We ran r²SCAN on HSE06 geometries on a Si–Zr defect pair (Si_Hf–Zr_Hf) in monoclinic HfO2 (charge +1, spin 1/2, about C1 symmetry, nucleus: O with 3 Hf at 2.04 to 2.14 Å, 2.7 Å from the atom with the most spin) and found that its quadrupole coupling eQVzz/h of ¹⁷O is 0.38 MHz and its net spin on the atom (in its Voronoi cell) is 0.039 electrons.

We ran HSE06 on r²SCAN+rVV10 geometries on Er-doped antipolar orthorhombic Pbca ZrO2 with 6.25% Er on the cation sites and 1.56% charge-compensating O vacancies on the O sites (coherent with the (001) plane of the polar phase at +2% biaxial strain, in its own most stable orientation, one SQS supercell (Zr30Er2O63)) (remark: not checked against measurements; 4f levels left out) and found that its theoretical band gap (counting any defect levels) is 5.0 eV.

When a single Ru adatom at a triangular-microfacet step edge (B step) on the (0001) face of Hf is calculated with PBEsol (remark: the adatom is metastable, as it's lower once it enters or rearranges the surface), the distance to the nearest Hf atom (at the step's foot) is 2.43 Å and the magnitude of its Hirshfeld spin moment (at the step's foot) is 0.00 μB.

When the band of the Si-H stretch of SiH bonded to three Si (2 modes per cell) beside the reacting site before the step SiH2Cl2(g) → SiHCl2* + H* (at two bonded surface atoms (bare Si and bare Si)) on otherwise H-covered Si(110) (1.3 nm² cell) is calculated with PBEsol (remark: not checked against measurements; rough, from few k-points), the infrared intensity (per cell, summed over both in-plane directions) is 120 km/mol.

We ran rev-vdW-DF2 on Si3H8 adsorbed on the CO-precovered (3.4 nm⁻²), Co/Si-terminated CoSi(100) surface (cell cross-section 1.17 nm^2) (remark: it may split as it lands) and found that its shortest bond from adsorbate Si to surface Co is 2.26 Å, its shortest bond from adsorbate H to surface Co is 1.51 Å, its shortest bond from adsorbate Si to surface Si is 2.55 Å, its shortest bond from adsorbate H to surface Si is 1.81 Å, its longest Si-H bond length within the adsorbate is 1.84 Å and its longest Si-Si bond length within the adsorbate is 2.39 Å.

When the reaction HI(g) → I(surface) + 1/2 H2(g) on initially bare InP(110), after adsorbing 5.4 I per nm² (1.47 nm² cell) is calculated with rev-vdW-DF2//r²SCAN+rVV10 (remark: r2SCAN+rVV10 missed its lab check on metals; a rebuilt layer, which a real surface needn't reach), the mean reaction energy (from zero up to this coverage) is -1.26 eV.

When gaseous CoCl2(NCMe) (name: (acetonitrile)dichlorocobalt) is calculated with CCSD(T)//ωB97X-D3(BJ) (remark: not checked against measurements), the vertical ionization energy is 9.19 eV, the adiabatic ionization energy is 8.85 eV, the vertical electron affinity is 1.37 eV and the anion vertical detachment energy (the anion is in loosely held pieces) is 3.15 eV.

We ran r2SCAN on In incorporated on the C sublattice (In_C) in W2C (P-31m) (lowest-energy inequivalent site) and found that its Bader charge of In is 0.02 e, its magnetic moment of In is 0 μB, its relaxation volume is 16.9 Å³, its shortest In-W distance is 2.46 Å and its shortest In-C distance is 3.15 Å.